compound, space group, system, functional, remark, surface energy per unit area [J/m²]
Th3Cd2C(110) surface, P4132, -, r2SCAN meta-GGA, -, 1.06
GdRh4B4, P42/nmc, (001) surface, r2SCAN meta-GGA, -, 1.70
Hf4TiN4(310) surface, I4/m, -, r2SCAN meta-GGA, -, 1.74
Sc4Zn, C2/m, (20-3) surface, DFT (PBEsol), -, 1.33
LaMg4Cu(21-31) surface, P-62m, -, r2SCAN meta-GGA, -, 0.93
GaTiTaO6(110) surface, Pna21, -, r2SCAN meta-GGA, -, 1.35
VNi(100) surface, P4/mmm, spin-unpolarized, r2SCAN meta-GGA, -, 3.13
MgPt8, I4/mmm, (211) surface, r2SCAN meta-GGA, -, 1.89
SrPd8Cu4, I4/mmm, (112) surface, r2SCAN meta-GGA, -, 1.56
InGeTe3(0001) surface, P-31m, -, r2SCAN meta-GGA, -, 0.04
Sr2Rh4PtB4(133) surface, Fmmm, -, r2SCAN meta-GGA, -, 1.62
Cd3In2S6, R3, (11-20) surface, r2SCAN+rVV10, -, 0.54
Ra3Ga3N5(001) surface, C2/c, -, r2SCAN meta-GGA, may be polar, 0.85
ZrNb5C6(10-1) surface, C2/m, -, r2SCAN meta-GGA, -, 1.60
SrGaSn(10-14) surface, P63/mmc, -, r2SCAN+rVV10, -, 0.70
ErFe2Co2B(221) surface, Cmm2, -, r2SCAN meta-GGA, -, 2.34
UO2F2(0001) surface, R-3m, -, r2SCAN+rVV10, -, 0.11
BaY2O2(103) surface, I4/mmm, -, r2SCAN+rVV10, -, 0.72
eulytite (Bi4Si3O12), -, (211)-oriented surface, r2SCAN+rVV10, -, 1.13
Ir2InB2, I4/mmm, (101) surface, r2SCAN meta-GGA, -, 1.47
RbGeB3O7(100) surface, Pna21, -, r2SCAN meta-GGA, -, 0.57
HoTiFe8Co3(121) surface, Imm2, -, r2SCAN meta-GGA, -, 2.30
BeGaAlTe4(100) surface, I-4, -, r2SCAN meta-GGA, -, 0.46
La3AlO, Pm-3m, (110) surface, r2SCAN meta-GGA, -, 1.08